Computed values

Within HSE06-D3(BJ)//r2SCAN+rVV10, the etch step (*O)3Si(OH) + HCl(g) → (*O)3SiCl + H2O(g) (HCl replacing OH) on amorphous SiO2 with 2.1 OSiMe3 and 2.1 OH per nm² (at the Si that starts bonded to O at 1.60, O at 1.61, O at 1.62 and O at 1.65 Å, whose 1.62 Å bond breaks, 1.45 nm² cell) (remark: r2SCAN+rVV10 missed its lab check on barriers; one patch of a glass that a learned potential made; one site of one small amorphous model) is found to have an intrinsic activation barrier (referenced to the adsorbed reactants) of 1.31 eV, a saddle-point energy relative to the separated-reactant asymptote of 1.01 eV, a reverse barrier from the adsorbed products of 0.57 eV and an effective barrier (largest energy rise from an earlier to a later state along the pathway, including desorption) of 1.31 eV.